Task: estimate the DFT (r2SCAN) result for monoclinic Y2Sc4InN7 [C2/m].
Answer: unit-cell parameter a 14.31 angstrom, unit-cell edge length b 3.291 angstrom and cell length c 8.015 angstrom

Task: estimate the DFT (r2SCAN) result for a Rh(Si) center in β-moly disilicide [P6222] (1/18 substitution).
Answer: unit-cell parameter a 4.646 angstrom, cell length c 6.494 angstrom, avg. dopant–NN distance (10 neighbors) 2.616 angstrom and change in cell volume per atom 1.355 %

Q: What does DFT (r2SCAN) give for La substituting for Sr in Sr2MgAg [Fm-3m] (1 in 16)?
A: The unit-cell parameter a is 8.069 angstrom, the avg. dopant–NN distance (8 neighbors) is 3.366 angstrom and the change in cell volume per atom is -0.783 %.

Task: estimate the DFT (r2SCAN) result for monoclinic CaMgAuIn [C2/m].
Answer: unit-cell parameter a 10.56 angstrom, unit-cell edge length b 4.520 angstrom, cell length c 7.974 angstrom, theoretical density 6.565 g/cc, average nearest-neighbor distance 2.835 angstrom and angle between the a and c axes of the conventional cell 91.54 deg

Q: What does DFT (r2SCAN) give for tetragonal trinickel boride (Ni3B) [I-42m]?
A: The unit-cell parameter a is 8.335 angstrom, the cell length c is 4.171 angstrom, the theoretical density is 8.567 g/cc, the average nearest-neighbor distance is 2.075 angstrom and the average distance from Ni to its 2 nearest neighbors is 2.085 angstrom.
Experimentally, Ni3B (Pnma) has a density of 8.17 g/cm³ (298 K).

Task: estimate the DFT (r2SCAN) result for BaCoSe2O8 [R-3].
Answer: unit-cell parameter a 5.033 angstrom and cell length c 22.45 angstrom

Q: What does DFT (PBEsol) give for a slab cut parallel to the (100) plane of CaZn2AlSi (~12 Å slab cut parallel to the {100} planes of the tetragonal parent structure)?
A: The unit-cell parameter a is 4.105 angstrom, the unit-cell edge length b is 10.87 angstrom, the average nearest-neighbor distance is 2.588 angstrom and the out-of-plane distance between the outermost atoms is 10.36 angstrom.

Task: estimate the DFT (PBEsol) result for tetragonal MnAlSi [I4mm].
Answer: unit-cell parameter a 3.000 angstrom, cell length c 7.936 angstrom, theoretical density 5.115 g/cc, average nearest-neighbor distance 2.432 angstrom and minimum nearest-neighbour distance 2.399 angstrom

Task: estimate the DFT (r2SCAN) result for orthorhombic Ca2CdAsSb [Cmc21].
Answer: unit-cell parameter a 4.443 angstrom, unit-cell edge length b 16.59 angstrom, cell length c 7.618 angstrom, theoretical density 4.605 g/cc, average nearest-neighbor distance 2.851 angstrom and average distance from As to its 6 nearest neighbors 2.888 angstrom

Task: estimate the DFT (r2SCAN) result for Zn substituting for Au (6-fold site) in Au7InSn2Sb2 [Fmmm] (1 in 14).
Answer: unit-cell parameter a 5.826 angstrom, unit-cell edge length b 5.829 angstrom, cell length c 32.51 angstrom, avg. dopant–NN distance (6 neighbors) 2.829 angstrom and change in cell volume per atom -0.392 %

Q: What does r2SCAN+D3(BJ) give for triclinic AuN2Te [P-1]?
A: The unit-cell parameter a is 3.939 angstrom, the unit-cell edge length b is 6.468 angstrom, the cell length c is 8.163 angstrom, the theoretical density is 5.704 g/cc, the average nearest-neighbor distance is 1.851 angstrom and the average distance from Te to its 3 nearest neighbors is 2.633 angstrom.

Q: What does DFT (r2SCAN) give for orthorhombic Ti2Pd2InSb [Fdd2]?
A: The unit-cell parameter a is 8.720 angstrom, the unit-cell edge length b is 8.720 angstrom and the cell length c is 12.38 angstrom.